Computed values

NiRuSi₄ (space group No. 123) by PBE (remark: doubtful: it includes the strain energy of another functional's geometry) => NiSi₂–RuSi₂ mixing energy (Fm3̄m endmembers as reference) -54.97 meV/atom
Ni₃RuSi₈ (space group No. 221) by RPBE => NiSi₂–RuSi₂ mixing energy (Fm3̄m endmembers as reference) -50.85 meV/atom